the (110) AuRhNb surface (I4mm, tetragonal) (9.5 Å film) was studied in r2SCAN+SOC, where its work function equals 4.84 eV.
the (010) CoNb₅ surface (Cmmm, orthorhombic) (13.3 Å film) was studied in MGGAC, where its work function equals 4.68 eV.
A (101)-oriented film of Sc₂Sb (about 7 Å thick, with Lu for the outermost Sc) was studied in LDA, where its work function equals 3.37 eV.
the (10-10) Y₃AsS₂ surface (P-3m1, trigonal) (13.6 Å film) was studied in SOGGA, where its work function equals 3.36 eV.
The (110) surface of Ti6C5 (C2/m) (13.1 Å film) was studied in vdW-DF3-opt1, where its work function equals 2.98 eV.
the (110) In₂AgSc₃ surface (P4/mmm, tetragonal) (9.5 Å film) was studied in r2SCAN+SOC, where its work function equals 3.86 eV.
Within GGA-PBEsol, the (101) Co₅Si surface (P4/mmm, tetragonal) (7.4 Å film) is found to have a work function of 4.56 eV.
A (001) film of AgSnMnTe3 (about 9 Å thick (on the ordered crystal's own axes), with Se for the outermost Te) was studied in HSE06, where its work function equals 5.15 eV.
A nanosheet of neodymium tritelluride (NdTe₃) (Cmcm, orthorhombic) (1 layer) was studied in rVV10 (remark: doubtful), where its work function equals 5.23 eV.
Within GGA-PBEsol, the (100) NiIrBaSi₂ surface (I-4m2, tetragonal) (6.0 Å film) is found to have a work function of 3.37 eV.
Within vdW-DF3-opt1, the (100) Zr₂HfN surface (Cmc2₁, orthorhombic) (8.0 Å film) is found to have a work function of 3.31 eV.
the (100) AlIr₂NbCa surface (I-4m2, tetragonal) (6.2 Å film) was studied in LDA, where its work function equals 3.72 eV.
the (10-10) MoScO₂ surface (R-3m, rhombohedral) (3.5 Å film) was studied in GGA-PBEsol, where its work function equals 3.92 eV.
Within BLYP, the (100) MnTiSb surface (P4/nmm, tetragonal) (8.1 Å film) (remark: doubtful) is found to have a work function of 3.35 eV.
The (110) surface of V3Rh2Pt (P4/mmm) (7.6 Å film) was studied in r²SCAN, where its work function equals 4.73 eV.
A (0001) film of IrZn2Ge (about 8 Å thick (on the ordered crystal's own axes), with Cu for the outermost Zn) was studied in HSE06, where its work function equals 4.45 eV.
Within GGA-PBEsol, the (100) ThCr2Si2-type Co₂SrSi₂ surface (3.9 Å film) is found to have a work function of 3.64 eV.
the (100) Zr₇Sc surface (Immm, orthorhombic) (7.8 Å film) was studied in HISS, where its work function equals 3.15 eV.
Within rMS-RPBEl, the (001) VLuO₃ perovskite surface (7.7 Å film) is found to have a work function of 3.20 eV.
the (101) ZrPdAs₂ surface (P4/nmm, tetragonal) (14.2 Å film) was studied in GGA-PBEsol, where its work function equals 4.82 eV.
Within r²SCAN, the (110) GaMoTa₂ surface (P4/mmm, tetragonal) (7.0 Å film) is found to have a work function of 4.96 eV.
the (10-11) Zn₂Sr surface (P6/mmm, hexagonal) (14.2 Å film) was studied in r²SCAN, where its work function equals 2.58 eV.
the (100) Al₇Ga₅ surface (C2/m, monoclinic) (13.1 Å film) was studied in r2SCAN+D4+SOC, where its work function equals 4.28 eV.
Within GGA-PBEsol, the (110) AlNiCoNb surface (F-43m, cubic) (4.2 Å film) is found to have a work function of 4.50 eV.
The (110) surface of Sr4AuGa (P4/mmm) (5.4 Å film) was studied in WC, where its work function equals 1.50 eV.
the (101) In₂CuPd₃ surface (P4/mmm, tetragonal) (9.2 Å film) was studied in mBEEF, where its work function equals 4.32 eV.
the (101) Al₅Co₄Ir surface (P4/mmm, tetragonal) (11.2 Å film) was studied in r²SCAN, where its work function equals 4.07 eV.
the (10-10) La₂Sr surface (P-3m1, trigonal) (6.6 Å film) was studied in HSE06, where its work function equals 2.65 eV.
Within GGA-PBEsol, the (101) ZnW₄Ta₅ surface (P4/mmm, tetragonal) (6.3 Å film) is found to have a work function of 4.15 eV.
The (100) surface plane of iron monoboride (FeB) (Cmcm, orthorhombic) (8.5 Å film) was studied in LDA, where its work function equals 4.82 eV. Experiment gives FeB (Pnma) a work function of 3.6 eV.
Within r2SCAN+SOC, the (101) CaBaSb surface (P4/nmm, tetragonal) (12.9 Å film) is found to have a work function of 3.16 eV.
the (100) Al₂Ta₃ surface (P4/mbm, tetragonal) (17.3 Å film) was studied in LDA, where its work function equals 4.53 eV.